Computed values

At the r2SCAN+rVV10 level, Y2Te5O13 in No. 2 shows an yttrium 4d occupation number per atom of 1.1, an Y 4d-band center vs. VBM (occupied states) of -3.27 eV, a tellurium 5s occupation number per atom of 1.4, a Te 5s-band center vs. VBM (occupied states) of -8.02 eV, a tellurium 5p occupation number per atom of 1.9 and a Te 5p-band center vs. VBM (occupied states) of -4.24 eV.
According to DFT (r2SCAN), BaZn2(AsO4)2 in No. 148 has a minimum arsenic–oxygen bond distance d_min of 1.66 angstrom, a minimum zinc–oxygen bond distance d_min of 2.07 angstrom and a minimum barium–oxygen bond distance d_min of 2.94 angstrom.
According to DFT (r2SCAN), the vanadium telluride V2Te3 in No. 167 has a density of 6.39 g/cm³.
According to r2SCAN+rVV10, the cesium tin phosphide Cs2SnP2 in No. 72 has a minimum tin–phosphorus bond distance d_min of 2.54 angstrom and a minimum cesium–phosphorus bond distance d_min of 3.67 angstrom.